DFT results

La$_2$Co$_2$I (P6$_3$/mmc) / r²SCAN (remark: the magnetic order is undecided) / largest local moment: 1.72 μB / magnetization: 0.22 T / Fermi-level spin polarization magnitude: 38 % / magnetic energy difference ΔE = E$_{other}$ − E$_{FM}$ (lowest-energy other order): 1 meV per magnetic atom